First-principles data

[LDA] Si4CSn3 (Pm, #6), +2.4% axial strain along [100] at fixed cross-section: average DOS within approximately ±0.2 eV of the Fermi level = 0.229 states/eV per atom
[r2SCAN] FeMgO2 (C2/m, #12) (remark: not the ground state): cell volume per atom = 9.5 Å^3/atom
[PBE] AuBiNb2O6 (Pmm2): cell volume per atom = 14.0 Å^3/atom
[PBEsol] GeSiSb2O (Cc): smallest first-neighbour distance of oxygen = 1.657 Å, d_max from O to its first coordination shell = 1.865 Å